Simulation summary

r²SCAN+rVV10//rev-vdW-DF2 gives Al(CH3)3 adsorbed on Al-terminated θ-CuAl2(001) precovered with 8.2 Cl per nm² (1.46 nm² cell) (remark: the same calculation in rev-vdW-DF2 missed its lab check on clean surfaces; the surface itself rearranges) an Ead (negative = bound) of -0.70 eV.

HSE06-D3//r²SCAN+rVV10 gives CH2F2 adsorbed on α-quartz SiO2(0001) with 9.7 geminal silanols per nm² (coverage 0.70 per nm², intact) (remark: the same calculation in r2SCAN+rVV10 missed its lab check) an energy of adsorption, negative when adsorption is favorable of -0.20 eV.

r²SCAN+rVV10 in VASP gives Mo(NtBu)2(NMe2)2 adsorbed on amorphous HfO2 with 6.7 OH per nm² (coverage 0.42 per nm², intact) (remark: not checked against measurements; one small patch, and a learned potential made the glass; at best metastable, as a reacted form is lower in r2SCAN+rVV10) an energy of adsorption, negative when adsorption is favorable of -1.73 eV.

optB88-vdW//rev-vdW-DF2 predicts that adsorbed BH2OC(CH3)(CHC(CH3)(O)) on Ru(10-11) (remark: the same calculation in rev-vdW-DF2 missed its lab check; some starts fell apart, so it may be short-lived) has an Ead (negative = bound) of -2.75 eV and a formation energy referenced to gas-phase BH3, H2O, CH4 and H2 of 0.72 eV.

optB88-vdW//rev-vdW-DF2 gives C2H6 on the Co/Si-terminated (100) surface of CoSi (remark: the same calculation in rev-vdW-DF2 missed its lab check) an Ead (negative = bound) of -0.40 eV and a reaction energy of formation from gaseous CH4 and gaseous H2 of 0.31 eV.

HSE06-D3//r²SCAN+rVV10 gives C2H4 adsorbed at the bare (0001) face of α-Al2O3 (associative (non-dissociative) adsorption at 0.73 nm⁻²) an energy of adsorption, negative when adsorption is favorable of -0.94 eV.

RPBE-D3//r²SCAN+rVV10 gives adsorption system of MoO2Cl2 on hydroxylated In2O3(111) (bixbyite), 3.4 bridging OH nm^-2 (associative (non-dissociative) adsorption at 0.56 nm⁻²) (remark: not checked against measurements; a bond of the surface opens) an energy of adsorption, negative when adsorption is favorable of -1.93 eV.

r²SCAN+rVV10 predicts that Si(OEt)4 adsorbed on Ge(100)-(2×1), with one Cl on each dimer atom (associative (non-dissociative) adsorption at 0.78 nm⁻²) (remark: not checked against measurements) has an energy of adsorption, negative when adsorption is favorable of -0.59 eV.

RPBE//rev-vdW-DF2 gives CH2CO adsorbed on W(110) (remark: the same calculation in rev-vdW-DF2 missed its lab check) an Ead (negative = bound) of -2.02 eV and a formation energy taking CH4(g), H2O(g) and H2(g) as reference states of 1.93 eV.

RPBE-D3//r²SCAN+rVV10 gives atomic F adsorbed on GaN(0001), with three F for every four top Ga atoms (adsorbate surface density 0.95 × 10¹⁸ m⁻²) (remark: not checked against measurements; a self-trapped state could be lower; the gap nearly closes, so it's sensitive to the cell and method; the slab has an unscreened polarization field; a bond of the surface opens) an energy of adsorption, negative when adsorption is favorable of -2.52 eV and an adsorption energy relative to ½ F2 of -1.54 eV.

r²SCAN+rVV10 gives O2 on an initially clean (111) surface of CoSi2, topmost layers Si-Co-Si (associative (non-dissociative) adsorption at 0.91 nm⁻²) (remark: not checked against measurements; at best metastable, as a reacted form is lower in r2SCAN+rVV10; a bond of the surface opens) an energy of adsorption, negative when adsorption is favorable of -2.20 eV.

RPBE-D3//r²SCAN+rVV10 predicts that N* on clean GaAs(110) (adsorbate surface density 0.74 × 10¹⁸ m⁻²) (remark: the same calculation in r2SCAN+rVV10 missed its lab check; a bond of the surface opens) has an energy of adsorption, negative when adsorption is favorable of -3.27 eV and an adsorption energy relative to ½ N2 of 1.79 eV.

optB88-vdW//rev-vdW-DF2 predicts that CH3Cl on N-terminated ε-TaN(10-11) (remark: the same calculation in rev-vdW-DF2 missed its lab check) has an Ead (negative = bound) of -1.18 eV and a formation energy taking CH4(g), HCl(g) and H2(g) as reference states of -0.36 eV.

rev-vdW-DF2//r²SCAN+rVV10 predicts that Si(100)-(2×1) with one Cl on each dimer atom and adsorbed BCl3 (associative (non-dissociative) adsorption at 0.85 nm⁻²) (remark: not checked against measurements) has an energy of adsorption, negative when adsorption is favorable of -0.23 eV.

optB88-vdW//rev-vdW-DF2 gives CH3CHNCH3 adsorbed on Al-terminated RuAl(100) (remark: the same calculation in rev-vdW-DF2 missed its lab check) an Ead (negative = bound) of -1.54 eV and a formation energy taking CH4(g), NH3(g) and H2(g) as reference states of 1.87 eV.

ωB97M-V//r²SCAN+rVV10 predicts that CHF3(ads) on β-Si3N4(0001), surface termination 6.0 NH2/nm² + 6.0 NH/nm² (associative (non-dissociative) adsorption at 0.67 nm⁻²) (remark: not checked against measurements) has an energy of adsorption, negative when adsorption is favorable of -0.48 eV.